| crystal | symmetry | method | shortest contact between layers [Å] |
|---|---|---|---|
| ordered FeSe0.5S0.5 | P4mm | r2SCAN+rVV10 | 3.71 |